DFT results

Q: What does r2SCAN give for trigonal GdHf16(PN4)(CN2)9N14 [P3]?
A: The modulus of rigidity (G) is 34 GPa and the Young's modulus of elasticity is 95 GPa.

Q: What does r2SCAN give for monoclinic barium pentatitanate [P2_1/c]?
A: The modulus of rigidity (G) is 71 GPa and the Young's modulus of elasticity is 183 GPa.

Task: estimate the r2SCAN result for tetragonal Ni2CuGa [I4/mmm].
Answer: modulus of rigidity (G) 75 GPa and Young's modulus of elasticity 198 GPa

Task: estimate the r2SCAN result for monoclinic Pt2FeGa [P2_1].
Answer: modulus of rigidity (G) 47 GPa and Young's modulus of elasticity 130 GPa

Q: What does r2SCAN+rVV10 give for rhombohedral Pb3Ir2S3 [R-3]?
A: The modulus of rigidity (G) is 56 GPa and the Young's modulus of elasticity is 142 GPa.

Q: What does r2SCAN give for tetragonal YCoC [P4_2/mmc]?
A: The modulus of rigidity (G) is 67 GPa and the Young's modulus of elasticity is 173 GPa.

Task: estimate the r2SCAN result for monoclinic SnB3O6 [P2_1/c].
Answer: modulus of rigidity (G) 15 GPa and Young's modulus of elasticity 37 GPa

Task: estimate the r2SCAN+rVV10 result for KLaCu2Sb2S6 [Pmn21].
Answer: modulus of rigidity (G) 18 GPa and Young's modulus of elasticity 46 GPa